Computed values

transition-state theory on optB88-vdW//r²SCAN+rVV10 (no better than guessing on published processes) gives the initial uptake of TaCl5 with no inhibitor on bare Cu(111) vs. a-SiO2 (4.1 OH/nm²) (precursor at 10 Pa) (remark: r2SCAN+rVV10 missed its lab check on sticking probabilities; first steps on ideal surfaces, not a film's selectivity; one patch of a glass that a learned potential made; the limits are for a further step that takes 1 s or no time; the slab has a lower form; this approach missed its lab check on selectivity) a lower limit of log10 of the uptake rate on Cu(111) over that on SiO2 (250 °C) of -4.8, a lower limit of log10 of the uptake rate on Cu(111) over that on SiO2 (400 °C) of -7.4, a lower limit of log10 of the uptake rate on Cu(111) over that on SiO2 (550 °C) of -8.9, a upper limit of log10 of the uptake rate on Cu(111) over that on SiO2 (250 °C) of 0.0, a upper limit of log10 of the uptake rate on Cu(111) over that on SiO2 (400 °C) of 0.0 and a upper limit of log10 of the uptake rate on Cu(111) over that on SiO2 (550 °C) of -0.1.